Simulation summary

O6Te2Zr [#205] by r2SCAN+rVV10 -> shear elastic modulus 24 GPa, tensile modulus 58 GPa